DFT results

- PH$_{3}$ on an initially clean (100) surface of TiC, adsorbed without dissociation, 0.82/nm²: vdW-DF2 (remark: at best metastable, as a reacted form is lower in r2SCAN+rVV10) shortest bond from adsorbate P to surface Ti 2.76 angstrom